Simulation summary

[rev-vdW-DF2//r²SCAN+rVV10] clean W(110), reaction Mo(C6H6)2 → C12H11Mo* + H* (by C-H scission) at a full inhibitor layer of butanethiol (bound by BuSH → C4H9* + S* + ½ H2; 2.7 per nm²), less one molecule per cell,, surface cell area 1.48 nm² (remark: not checked against measurements; a higher saddle may lie on the way; a spectator ligand has slipped on or left its metal; a structure isn't fully relaxed; an unconfirmed saddle; the inhibitors move aside, over an unknown barrier): transition-state energy relative to the separated reactants = -1.85 eV, ETS(inhibited) − ETS(uninhibited), each at its best site = 1.34 eV
[RPBE on rescaled PBEsol geometries] AlCo (#221), isolated [110] nanowire with a diameter of 0.46 nm, made, 6 atoms per unit cell, composition Al3Co3, T = 300 K, transport along the wire axis (remark: not checked against measurements; partly reconstructed from the ideal cut): ballistic conductance for a Fermi level shift of -0.2 eV = 2.07 G₀, ballistic conductance for a Fermi level shift of -0.1 eV = 2.00 G₀, ballistic conductance for a Fermi level shift of +0.1 eV = 2.28 G₀, ballistic conductance for a Fermi level shift of +0.2 eV = 1.90 G₀
[r²SCAN with semicore states] amorphous 2:2:1 indium-gallium-zinc oxide, O atom (bonded to 1 Ga and 3 Zn at 1.84 to 2.03 Å), quenched, defect-free, sample ID 4 (remark: such values missed their lab check; a learned potential made the glass): ¹⁷O C_Q = -2.33 MHz
[r²SCAN on HSE06 geometries] GaAs, arsenic–gallium divacancy, charge -1, spin 1/2, about Cs symmetry, nucleus: As with 4 Ga at 2.45 to 2.46 Å, 6.21 Å from the atom with the most spin, mean of 2 alike (remark: this charge is never the stable one): CQ(⁷⁵As) = 6.80 MHz, net unpaired spin inside the atomic Voronoi polyhedron = 0.014 electrons
[HSE06 (relaxed in HSE06) + transition-state theory with r²SCAN prefactors] V_O in a-In-Ga-O (In:Ga = 1:1), realization no. 1 of the 180-atom cell (remark: a learned potential made the glass; not checked against measurements; the highest saddle's energy is only estimated): base-10 logarithm of the defect diffusivity in cm²/s at 100 °C in the +2 charge state = -20.5, base-10 logarithm of the defect diffusivity in cm²/s at 200 °C in the +2 charge state = -16.5, base-10 logarithm of the defect diffusivity in cm²/s at 300 °C in the +2 charge state = -14.0, base-10 logarithm of the defect diffusivity in cm²/s at 400 °C in the +2 charge state = -12.2
[r²SCAN] TaN (#187), WC-type phase, biaxial tension in (0001), εxx = εyy, σzz = 0, z normal to the plane: energy relative to the unstrained crystal at 0.8% in-plane biaxial strain = 3.5 meV atom⁻¹, energy relative to the unstrained crystal at 2% in-plane biaxial strain = 21.5 meV atom⁻¹, energy relative to the unstrained crystal at 4% in-plane biaxial strain = 82.2 meV atom⁻¹, energy relative to the unstrained crystal at 6% in-plane biaxial strain = 176.7 meV atom⁻¹, energy relative to the unstrained crystal at 8% in-plane biaxial strain = 299.9 meV atom⁻¹, energy relative to the unstrained crystal at 10% in-plane biaxial strain = 447.2 meV atom⁻¹
[scalar-relativistic r²SCAN] isolated system of one neutral helium atom and one neutral niobium atom, lowest electronic state found, interaction energy divided by the bare nuclear Coulomb repulsion (remark: not checked against measurements): Coulomb screening factor for atoms 0.3 Å apart = 0.189, Coulomb screening factor for atoms 0.35 Å apart = 0.158, Coulomb screening factor for atoms 0.4 Å apart = 0.132, Coulomb screening factor for atoms 0.45 Å apart = 0.109, Coulomb screening factor for atoms 0.5 Å apart = 0.0903, Coulomb screening factor for atoms 0.6 Å apart = 0.0625
[optB88-vdW//rev-vdW-DF2] AlCl3 adsorbed on Rh(111) (remark: the same calculation in rev-vdW-DF2 missed its lab check on binding energies; some starts fell apart, so it may be short-lived): ΔG of adsorption at 200 °C and a pressure of 10 Pa, harmonic adsorbate model = -0.89 eV, ΔG of adsorption at 300 °C and a pressure of 10 Pa, harmonic adsorbate model = -0.64 eV, ΔG of adsorption at 400 °C and a pressure of 10 Pa, harmonic adsorbate model = -0.40 eV
[rev-vdW-DF2 with spin-orbit coupling] 1L-ZrSe2 on polar 1L-In2S3 (α-In2Se3 type), 1×1 on 1×1 supercell, polar layer strained to match, polarization pointing away from ZrSe2, which sits on the sixfold-coordinated side (remark: not checked against measurements; rough, as the gap is nearly or fully closed): E_VBM(Γ) − E_vac (top side) = -5.600 eV, layer 1 character of the valence-band maximum (bottom layer = 1) = 0.00 %, layer 2 character of the valence-band maximum (bottom layer = 1) = 100 %, E_CBM(Γ) − E_vac (top side) = -5.594 eV, wavefunction weight on layer 1 from the bottom at the conduction band edge Ec = 90 %, wavefunction weight on layer 2 from the bottom at the conduction band edge Ec = 10 %
[RPBE on r²SCAN+rVV10 geometries] P4mm PbZr0.5Ti0.5O3(001) slab between two VO2-terminated SrVO3(001) electrodes held at the same potential, 17 cation planes thick, ending in PbO, ordered alloy, cubic perovskite SrVO3 strained to fit the film, abrupt single-domain model (remark: the same calculation in r2SCAN+rVV10 missed its lab check; sensitive to spin; a band edge is near the Fermi level in r2SCAN+rVV10, so carriers may spill into the film; includes any change in the interface's bonding): electron barrier change ΔΦn upon polarization switching (away from the electrode minus toward it) = 1.12 eV
[ωB97M-V/SMD//B3LYP-D4] second intermediate in the aqueous cleavage of the Ge-O bond of GeF3-OSiH3 (a cluster model of SiGe's oxide) by HF2⁻, 3 further explicit waters, etchant at 1 mol/L, associative path; at this point: adduct: Wiberg bond index of the Ge–O bond to the leaving group = 0.54, intrinsic atomic orbital partial charge on the central germanium atom = 1.86 e, leaving O atom charge (IAO) = -0.96 e
[HSE06 on r²SCAN+rVV10 geometries] the 180° domain wall on (110) in tetragonal BaTiO3, at -1% biaxial strain across the polar axis (remark: not checked against measurements): calculated energy gap (of a single domain, on the supercell's k-mesh) = 3.40 eV, calculated energy gap (with the walls, on the supercell's k-mesh) = 3.38 eV, VBM shift relative to a single domain = 0.00 eV, conduction band edge relative to a single domain's = -0.01 eV
[B2GP-PLYP-D3(BJ)//ωB97X-D3(BJ)] gas-phase dissociation Ir(hfac)(CO) → Ir(hfac) + CO, hfac: hexafluoroacetylacetonato (remark: not checked against measurements): bond strength (BDE, 0 K) = 3.09 eV
[RPBE] C_i at the Al3Sc(111)/TiN(111) CSL interface (N-terminated TiN), interfacial solute density of one atom per 0.87 nm², 1:4 surface cells in coincidence at 0°, TiN side strained by -3.4% and -3.4% (remark: the same calculation in r2SCAN missed its lab check; an idealized interface, with no sites tried inside the TiN; the conductor would break within itself first): ΔW_sep per solute atom (Rice-Wang), solute on the Al3Sc fracture surface, negative for embrittlement = -0.68 eV
[a collision-limit estimate on ωB97M-V//PBE0-D3(BJ) with Lindemann falloff] gas-phase reaction IrF4 → IrF3 + F (remark: not checked against measurements): log10(k_max / s⁻¹) at 300 °C in 100 Pa N2, with k_max an upper bound on the rate constant = -17.9
[GGA-PBEsol] a 4-atom Ag cluster on TiN(111), with a full layer of NH in the places of the next N, unreacted with the surface (remark: the same calculation in r2SCAN+rVV10 missed its lab check; a larger cell may hold a lower, longer shape; an idealized termination): energy of the heaped or upright form less the flat-lying form = -0.37 eV